Within BLYP, Al3InP2AsSb (Pmm2, orthorhombic) is found to have a hole mass (harmonic mean over directions) of 0.191 m_e and an energy of mixing from In4P2AsSb and Al4P2AsSb in the Pmm2 structure of 10.29 meV/atom.
LaYNb2O8 (C2, monoclinic) was studied in GGA-PBE, where its lattice constant a equals 7.319 Å, its lattice constant b equals 11.38 Å and its lattice constant c equals 5.217 Å.
Within GGA-PBE, CaF2-type CoSi2 is found to have a formation energy of -0.47 eV/atom. In experiments on CoSi2 (Fm-3m), the formation enthalpy is -102.9 kJ/mol, or -0.3555 eV/atom.
Within LDA, the (110) surface of B2 CoAl (11.9 Å film) is found to have a surface energy of 2.52 J/m2.
Within r²SCAN, neutral antisite Ni on the Si sublattice (NiSi) (4-fold site) in CoNiSi4 (R-3m, rhombohedral) (24-atom cell) is found to have a density of states within about 0.4 eV of the Fermi level of 0.353 states/eV per atom.
Pb substituting for Al in Ga3AlN4 (Pm) (1 in 4) was studied in MACE-MPA-0 (machine-learned potential), where its substitution energy equals 5.50 eV.
Within LDA, In5P2As2Sb (I-4m2, tetragonal) is found to have a volume of 27.5 Å³/atom.
Within LDA, the (010) surface of Li2CuO2 (Immm, orthorhombic) (7.2 Å film) is found to have a mean distance to the nearest neighbour of 1.873 Å, a distance between the film's outermost nuclei of 5.486 Å and a shortest distance between two atoms of 1.826 Å.